YPt6B2 (P-31m), Ga substituting for B, 1 in 6
functional: mBEEF
DOS within ~0.4 eV of EF: 0.307 states/eV per atom

YNiAu (No. 14)
functional: DFT (r2SCAN)
DOS within ~0.4 eV of EF: 0.632 states/eV per atom

HfCo3Al2 (No. 164), neutral vacant cobalt site (next to 4 Al and 4 Hf), 36-atom cell
functional: hybrid DFT (HSE06)
DOS within ~0.4 eV of EF: 0.415 states/eV per atom
spin polarisation in the vicinity of the Fermi level: -15.28 %
total spin moment per cell: 12.38 Bohr magnetons
largest local spin magnetic moment μ_spin: 1.335 Bohr magnetons

AlB2-type tantalum diboride (No. 191), aluminum at the tantalum position, 25% Al
functional: LAK
DOS within ~0.4 eV of EF: 0.254 states/eV per atom

NbRhP (No. 62), neutral oxygen interstitial, 24-atom cell
functional: HSEsol
DOS within ~0.4 eV of EF: 0.394 states/eV per atom

NiPd3Pt4Sn4 (No. 8)
functional: DFT (PBEsol)
DOS within ~0.4 eV of EF: 0.344 states/eV per atom

LaHg2Tl (No. 225)
functional: DFT (PBEsol)
DOS within ~0.4 eV of EF: 0.431 states/eV per atom

Ta2Nb2V3C7 (No. 166), silicon at the carbon position (next to 6 V), 14.3% Si
functional: optB88-vdW
DOS within ~0.4 eV of EF: 0.581 states/eV per atom

TaZn2 (No. 194), lithium at the zinc position (6-fold site), 1 in 24
functional: DFT (r2SCAN)
DOS within ~0.4 eV of EF: 0.618 states/eV per atom

Y2Co3Ge (No. 166), zirconium at the yttrium position, 1 in 8
functional: hybrid DFT (HSE06)
DOS within ~0.4 eV of EF: 0.477 states/eV per atom

indium bismuthide (InBi) (No. 129)
functional: DFT (r2SCAN)
remark: doubtful: it relaxed to a cell whose proportions differ from the given one's by over 8%
DOS within ~0.4 eV of EF: 0.286 states/eV per atom

Y6RhIn2 (P-62m), neutral Xe interstitial, 27-atom cell
functional: v2-sregTM
DOS within ~0.4 eV of EF: 1.063 states/eV per atom

Mg2ZrNi9 (No. 166), hafnium at the zirconium position, 1 in 4
functional: vdW-DF2
DOS within ~0.4 eV of EF: 0.992 states/eV per atom

WCoGe2Si2 (No. 123), neutral vacant germanium site, 24-atom cell
functional: DFT (r2SCAN)
DOS within ~0.4 eV of EF: 0.275 states/eV per atom

Y2Pd4ZnSi3 (No. 115), gold at the zinc position, 1 in 4
functional: r2SCAN-L
DOS within ~0.4 eV of EF: 0.548 states/eV per atom

TaRuCuPt3 (No. 160)
functional: hybrid DFT (HSE06)
DOS within ~0.4 eV of EF: 0.602 states/eV per atom

IrPtNi4Al6 (P1)
functional: r2SCAN+SOC
DOS within ~0.4 eV of EF: 0.374 states/eV per atom

HfRhNi4 (No. 216), iridium at the rhodium position, 1 in 4
functional: hybrid DFT (HSE06)
DOS within ~0.4 eV of EF: 0.628 states/eV per atom

Mg2Pd4In3 (No. 164), neutral magnesium antisite on the palladium site (8-fold site), 36-atom cell
functional: DFT (r2SCAN)
DOS within ~0.4 eV of EF: 0.317 states/eV per atom

TaMo3C2N2 (No. 187), boron at the carbon position, 1 in 8
functional: hybrid DFT (HSE06)
DOS within ~0.4 eV of EF: 0.194 states/eV per atom

MgYAg6 (No. 12), lead at the silver position (next to 8 Ag, 3 Mg and 1 Y), 16.7% Pb
functional: optB88-vdW
DOS within ~0.4 eV of EF: 0.361 states/eV per atom

Y3Ir2In4 (P-6), neutral Ir-on-Y antisite, 27-atom cell
functional: hybrid DFT (HSE06)
DOS within ~0.4 eV of EF: 0.412 states/eV per atom

TiRuP (No. 157)
functional: DFT (LDA)
DOS within ~0.4 eV of EF: 0.692 states/eV per atom

rock-salt TiC (Fm-3m), Se substituting for C, 1 in 27
functional: r2SCAN+SOC
DOS within ~0.4 eV of EF: 0.172 states/eV per atom